First-principles data

1. CuGa<sub>2</sub>Ir<sub>4</sub>Mn [P4/mmm]: r²SCAN magnitude of e²qQ/h at the Cu site 0.977 MHz, highest ν<sub>NQR</sub>(Cu) 0.508 MHz
2. K<sub>2</sub>Cu(C<sub>2</sub>O<sub>4</sub>)<sub>2</sub>·4H<sub>2</sub>O [P2<sub>1</sub>/c]: r2SCAN+U+rVV10 magnitude of e²qQ/h at the Cu site 53.1 MHz, highest ν<sub>NQR</sub>(Cu) 27.1 MHz
3. BiFO<sub>3</sub>V [P2<sub>1</sub>/c]: r2SCAN+U magnitude of e²qQ/h at the V site 9.50 MHz, highest ν<sub>NQR</sub>(V) 2.01 MHz, electric field gradient (EFG) V<sub>zz</sub> at fluorine nuclei 4.68 ×10²¹ V/m², EFG asymmetry parameter η at the F site 0.93
4. AlAu<sub>4</sub>Ba<sub>2</sub>Sn<sub>3</sub> [P-4m2]: r²SCAN magnitude of e²qQ/h at the Al site 4.48 MHz, highest ν<sub>NQR</sub>(Al) 1.34 MHz
5. CaHSbZn [P3m1]: r²SCAN magnitude of e²qQ/h at the Zn site 5.58 MHz, highest ν<sub>NQR</sub>(Zn) 1.67 MHz, electric field gradient (EFG) V<sub>zz</sub> at antimony nuclei -8.59 ×10²¹ V/m², EFG asymmetry parameter η at the Sb site 0.00, magnitude of e²qQ/h at the Sb site 113 MHz, highest ν<sub>NQR</sub>(Sb) 33.8 MHz
6. BaGeSc [P4/nmm]: r²SCAN magnitude of e²qQ/h at the Sc site 21.4 MHz, highest ν<sub>NQR</sub>(Sc) 4.59 MHz, electric field gradient (EFG) V<sub>zz</sub> at germanium nuclei 4.72 ×10²¹ V/m², EFG asymmetry parameter η at the Ge site 0.00, magnitude of e²qQ/h at the Ge site 22.4 MHz, highest ν<sub>NQR</sub>(Ge) 3.73 MHz
7. CoNbNi [Cmcm]: r²SCAN magnitude of e²qQ/h at the Co site 9.57 MHz, highest ν<sub>NQR</sub>(Co) 2.02 MHz, electric field gradient (EFG) V<sub>zz</sub> at nickel nuclei -1.30 ×10²¹ V/m², EFG asymmetry parameter η at the Ni site 0.33, magnitude of e²qQ/h at the Ni site 5.10 MHz, highest ν<sub>NQR</sub>(Ni) 2.60 MHz
8. CoDyGe [Pnma]: r²SCAN magnitude of e²qQ/h at the Ge site 19.9 MHz, highest ν<sub>NQR</sub>(Ge) 3.23 MHz
9. SrAlSn2 [P21/m]: r²SCAN magnitude of e²qQ/h at the Al site 4.70 MHz, highest ν<sub>NQR</sub>(Al) 1.33 MHz
10. NbSbTi<sub>6</sub> [Amm2]: r²SCAN magnitude of e²qQ/h at the Sb site 47.3 MHz, highest ν<sub>NQR</sub>(Sb) 13.4 MHz
11. AgCo<sub>3</sub>La<sub>3</sub> [P6<sub>3</sub>/m]: r²SCAN magnitude of e²qQ/h at the Co site 16.1 MHz, highest ν<sub>NQR</sub>(Co) 3.16 MHz, electric field gradient (EFG) V<sub>zz</sub> at silver nuclei -1.27 ×10²¹ V/m², EFG asymmetry parameter η at the Ag site 0.31
12. Sc2Ti2CBi2 [I4/mmm]: r²SCAN magnitude of e²qQ/h at the Ti site 62.2 MHz, highest ν<sub>NQR</sub>(Ti) 13.3 MHz, electric field gradient (EFG) V<sub>zz</sub> at carbon nuclei 0.54 ×10²¹ V/m², EFG asymmetry parameter η at the C site 0.16, electric field gradient (EFG) V<sub>zz</sub> at bismuth nuclei 3.21 ×10²¹ V/m², EFG asymmetry parameter η at the Bi site 0.31
13. Ho<sub>2</sub>InNi<sub>2</sub> [Cmmm]: r²SCAN magnitude of e²qQ/h at the In site 242 MHz, highest ν<sub>NQR</sub>(In) 40.1 MHz
14. Cu<sub>2</sub>GeHgSTe<sub>3</sub> [Cm]: r2SCAN+rVV10 magnitude of e²qQ/h at the Ge site 6.01 MHz, highest ν<sub>NQR</sub>(Ge) 1.00 MHz, electric field gradient (EFG) V<sub>zz</sub> at sulfur nuclei 10.7 ×10²¹ V/m², EFG asymmetry parameter η at the S site 0.23, magnitude of e²qQ/h at the S site 17.9 MHz, highest ν<sub>NQR</sub>(S) 9.01 MHz
15. Sc2CoCuGa4 [Amm2]: r²SCAN magnitude of e²qQ/h at the Cu site 15.7 MHz, highest ν<sub>NQR</sub>(Cu) 8.03 MHz
16. AuCs2BrF8 [#71]: r²SCAN magnitude of e²qQ/h at the Br site 1182 MHz, highest ν<sub>NQR</sub>(Br) 591 MHz